Computed values

We ran SCAN on Pb3VMnO8 (R3m) and found that its largest atomic spin magnetic moment is 1.639 μB.